Within r²SCAN+rVV10, a C atom (in C5H14NOSn; bonded to 3 H and N; one of 2 alike) of the adsorbed product of the step O-Sn(iPr)(NMe2)2* + H2O → O-Sn(iPr)(NMe2)(OH)* + HNMe2 (earlier: Sn(iPr)(NMe2)3 binds at O-H and loses NMe2 as HNMe2) on hydroxylated wurtzite ZnO(0001) surface with 5.6 OH per nm² in bridge sites (coverage 0.92 × 10¹⁴ cm⁻²) (remark: the slab has an unscreened polarization field; the product may have lower forms) is found to have a min. C-H bond distance of 1.09 angstrom, a longest C–H bond length of 1.10 angstrom, a d(C–N) of 1.47 angstrom and a z − z(top heavy atom of the adsorbate-free surface) of 1.6 angstrom.